Calculated properties

According to rev-vdW-DF2, N2O on Mo(110) with 2.7 preadsorbed CH2CHCH2 per nm² (periodic surface cell of 1.12 square nanometres) (remark: an adsorbed state may be short-lived; it may split as it lands) has a shortest bond from adsorbate N to surface Mo of 2.05 Å, a shortest bond from adsorbate O to surface Mo of 2.02 Å, a N-N bond length within the adsorbate of 1.32 Å and a N-O bond length within the adsorbate of 1.57 Å.